DFT results

transition state of the gas-phase ligand exchange Ir(hfac)(CO)2 + SiH2Cl2 → IrCl(CO)2 + SiH2ClOC(CF3)(CHC(CF3)(O)), singlet path; hfac: hexafluoroacetylacetonate | ωB97X-D3(BJ) | Si-O distance (forming bond): 1.84 Å | Si-O Mayer bond order (forming bond): 0.71
aqueous SiH(CH3)2-OSiH3, before any attack on the bond shown by the dash | B3LYP-D4/C-PCM | Si-O distance (bond to the leaving group): 1.663 Å
the first intermediate in the aqueous cleavage of the Si-O bond of Si(OH)F2-OSiH3 (a cluster model of SiO2) by acid hydrolysis with H3O⁺, 2 further explicit waters, etchant at 1 mol/L, associative path; at this point: adduct | B3LYP-D4/C-PCM | Si-O distance (bond to the leaving group): 1.629 Å
transition state of the gas-phase ligand exchange Si(OCH3)4 + SiH3N(CH3)2 → Si(N(CH3)2)(OCH3)3 + SiH3OCH3, 2-step reaction in the singlet state, step 2 | ωB97X-D3(BJ) | Si-O distance (bond that the reaction breaks): 1.90 Å | Si-O Mayer bond order (bond that the reaction breaks): 0.63 | Si-N distance (bond that the reaction breaks): 1.93 Å | Si-N Mayer bond order (bond that the reaction breaks): 0.69 | Si-N distance (bond that the reaction forms): 1.86 Å | Si-N Mayer bond order (bond that the reaction forms): 0.77